Simulation summary

* rhombohedral AlF₃, Oᵢ center: r2SCAN nearest-neighbour O–F distance, charge state +1 1.34 Å, nearest-neighbour O–F distance, charge state 0 1.43 Å, nearest-neighbour O–Al distance, charge state -1 1.73 Å